First-principles data

Kr [Fm-3m], at 4 GPa | r²SCAN+rVV10 | calculated direct gap Eg,dir 8.366 eV [measured: Kr (solid, Fm-3m) at ambient pressure: band gap = 11.6 eV (single crystal)]
BaLa2SnO6 [P4/mmm] | PBEsol | formation energy from the elements -2.09 eV per atom